First-principles data

1. CrTaO4 in Cmmm: r²SCAN+U maximum local moment m_max 2.45 μ_B, magnetisation μ0M 0.00 T, magnetic energy difference ΔE = E_other − EFM (lowest-energy other order) -6 meV per magnetic atom
2. Co5In11 in P2/m: r²SCAN maximum local moment m_max 1.88 μ_B, magnetisation μ0M 0.15 T, absolute value of the spin polarization at EF 74 %, magnetic energy difference ΔE = E_other − EFM (lowest-energy other order) 13.8 meV per magnetic atom
3. Mn3FeGe4 in R3: r²SCAN (remark: the magnetic order is undecided) maximum local moment m_max 2.79 μ_B, magnetisation μ0M 1.01 T, absolute value of the spin polarization at EF 7 %, magnetic energy difference ΔE = E_other − EFM (lowest-energy other order) 3 meV per magnetic atom
4. Ti9Co2N2I5 in P-4m2, no. 115: r²SCAN (remark: the magnetic order is undecided) maximum local moment m_max 1.64 μ_B, magnetisation μ0M 0.17 T, absolute value of the spin polarization at EF 20 %, magnetic energy difference ΔE = E_other − EFM (lowest-energy other order) 0.0 meV per magnetic atom
5. cesium manganate in Pnma, no. 62: r²SCAN+U (remark: the magnetic order is undecided) maximum local moment m_max 0.82 μ_B, magnetisation μ0M 0.08 T, magnetic energy difference ΔE = E_other − EFM (lowest-energy other order) 0.0 meV per magnetic atom
6. IrSc2O6 in P42/mnm, no. 136: r²SCAN maximum local moment m_max 1.10 μ_B, magnetisation μ0M 0.00 T, magnetic energy difference ΔE = E_other − EFM (lowest-energy other order) -67 meV per magnetic atom
7. lithium vanadium oxyfluoride in P-3m1, no. 164: r²SCAN+U (remark: the magnetic order is undecided) maximum local moment m_max 1.47 μ_B, magnetisation μ0M 0.00 T
8. Ac3S4 in Pnma, no. 62: r²SCAN+rVV10 maximum local moment m_max 0.06 μ_B, magnetisation μ0M 0.00 T, absolute value of the spin polarization at EF 0.00 %
9. TiCdAl38Sb40 in P-42m: r²SCAN+rVV10 (remark: the magnetic order is undecided) maximum local moment m_max 0.85 μ_B, magnetisation μ0M 0.00 T, absolute value of the spin polarization at EF 16 %, magnetic energy difference ΔE = E_other − EFM (lowest-energy other order) 0.0 meV per magnetic atom
10. Mg2VO3 in P-3m1: r²SCAN maximum local moment m_max 2.09 μ_B, magnetisation μ0M 0.00 T, magnetic energy difference ΔE = E_other − EFM (lowest-energy other order) -357 meV per magnetic atom
11. FeNi2S3 in Pnma, no. 62: r²SCAN maximum local moment m_max 3.18 μ_B, magnetisation μ0M 0.00 T, absolute value of the spin polarization at EF 0.00 %, magnetic energy difference ΔE = E_other − EFM (lowest-energy other order) -72 meV per magnetic atom
12. VTl2O3 in P21/m, no. 11: r²SCAN+U (remark: the magnetic order is undecided) maximum local moment m_max 0.75 μ_B, magnetisation μ0M 0.10 T, magnetic energy difference ΔE = E_other − EFM (lowest-energy other order) 0.0 meV per magnetic atom
13. double perovskite OsMgSr2O6: r²SCAN maximum local moment m_max 0.90 μ_B, magnetisation μ0M 0.19 T, absolute value of the spin polarization at EF 100 %, magnetic energy difference ΔE = E_other − EFM (lowest-energy other order) 32 meV per magnetic atom
14. CuCeS2 in P21/c, no. 14: r²SCAN (remark: the magnetic order is undecided) maximum local moment m_max 0.99 μ_B, magnetisation μ0M 0.14 T, magnetic energy difference ΔE = E_other − EFM (lowest-energy other order) 1 meV per magnetic atom
15. PtNiCo in P3112, no. 151: r²SCAN maximum local moment m_max 2.11 μ_B, magnetisation μ0M 0.96 T, absolute value of the spin polarization at EF 64 %, magnetic energy difference ΔE = E_other − EFM (lowest-energy other order) 91 meV per magnetic atom
16. Cr2O3F in Amm2, no. 38: r²SCAN (remark: the magnetic order is undecided) maximum local moment m_max 2.12 μ_B, magnetisation μ0M 0.98 T, absolute value of the spin polarization at EF 100 %, magnetic energy difference ΔE = E_other − EFM (lowest-energy other order) 5 meV per magnetic atom
17. Ni(ClO3)2 in Pa-3: r²SCAN+U maximum local moment m_max 1.73 μ_B, magnetisation μ0M 0.00 T, magnetic energy difference ΔE = E_other − EFM (lowest-energy other order) -13 meV per magnetic atom
18. Zn4Th2Pr3Ca3 in P4/mmm, no. 123: r²SCAN (remark: 4f moments left out) maximum local moment m_max 0.23 μ_B, magnetisation μ0M 0.00 T, absolute value of the spin polarization at EF 0.00 %, magnetic energy difference ΔE = E_other − EFM (lowest-energy other order) -14.5 meV per magnetic atom
19. WCo2 in I4/mmm: r²SCAN maximum local moment m_max 1.35 μ_B, magnetisation μ0M 0.00 T, absolute value of the spin polarization at EF 0.00 %, magnetic energy difference ΔE = E_other − EFM (lowest-energy other order) -53 meV per magnetic atom
20. Sc31N32 in Pm-3m, no. 221: r²SCAN (remark: the magnetic order is undecided) maximum local moment m_max 0.21 μ_B, magnetisation μ0M 0.03 T, absolute value of the spin polarization at EF 0.00 %, magnetic energy difference ΔE = E_other − EFM (lowest-energy other order) 3 meV per magnetic atom
21. C14 Co2Mg: r²SCAN maximum local moment m_max 1.87 μ_B, magnetisation μ0M 0.94 T, absolute value of the spin polarization at EF 61 %, magnetic energy difference ΔE = E_other − EFM (lowest-energy other order) 67 meV per magnetic atom
22. Cr12O19 in R-3, no. 148: r²SCAN+U maximum local moment m_max 2.41 μ_B, magnetisation μ0M 0.00 T, magnetic energy difference ΔE = E_other − EFM (lowest-energy other order) -41.5 meV per magnetic atom
23. Cr20O29S in C2, no. 5: r²SCAN+U maximum local moment m_max 2.42 μ_B, magnetisation μ0M 0.00 T, magnetic energy difference ΔE = E_other − EFM (lowest-energy other order) -45 meV per magnetic atom
24. TiMn2O6 in P42/mnm, no. 136: r²SCAN maximum local moment m_max 2.41 μ_B, magnetisation μ0M 0.00 T, magnetic energy difference ΔE = E_other − EFM (lowest-energy other order) -34 meV per magnetic atom